DFT results

Mo6CoRh (Pm-3) by HSE12s => magnetic moment 0.42 μB/atom
pentavanadium octasulfide (C2/m, No. 12) by AM05 => magnetic moment 0.42 μB/atom
(100)-oriented Cl5Cs2FIr surface (I4mm, No. 107), 10.7 Å thick film by r2SCAN+D3(BJ) => magnetic moment 0.11 μB/atom
(110)-oriented Co2Pt surface (I4/mmm, No. 139), 9.3 Å thick film by BEEF-vdW => magnetic moment 1.31 μB/atom
(100)-oriented Ba2F2Fe2OSe2 surface (I4/mmm, No. 139), 6.2 Å thick film by DFT-PBEsol => magnetic moment 0.75 μB/atom
(100)-oriented Fe2Ni2PdPt2 surface (C2/m, No. 12), 8.1 Å thick film by r2SCAN+rVV10 => magnetic moment 1.31 μB/atom
HfMoNbO8Ti (P2, No. 3) by DFT-PBEsol => magnetic moment 0.22 μB/atom
Fe6Pd (C2/m, No. 12) by SCAN+rVV10 => magnetic moment 2.40 μB/atom